Within r2SCAN+rVV10, a 3-atom Pd cluster on Al(111) (lowest flat-lying form) is found to have a minimum Pd-Pd interatomic distance in the cluster of 2.84 Å, a shortest distance to a surface Al atom of 2.40 Å, a Hirshfeld net spin population N↑ − N↓ of the cluster of 0.0 μB and a binding energy of the cluster to the surface, relative to the free cluster in the same frozen geometry (positive if bound) of 10.88 eV.